[r2SCAN meta-GGA] SiP2O7 (space group P6_3/m): shear modulus G = 74.3 GPa, E = 177 GPa, Poisson coefficient = 0.19, calculated density = 2.89 g/cc, bulk modulus under hydrostatic loading = 85.0 GPa, universal anisotropy = 1.1 [expt.: SiP2O7 (AIII, monoclinic, P21/c): density = 3.046 g/cm³ (single crystal, X-ray density, X-ray diffraction)]
[r2SCAN meta-GGA] La3Sc2Zn3 (space group Immm): shear modulus G = 26.1 GPa, E = 66.5 GPa, Poisson coefficient = 0.27, calculated density = 5.64 g/cc, bulk modulus under hydrostatic loading = 48.4 GPa, universal anisotropy = 1.0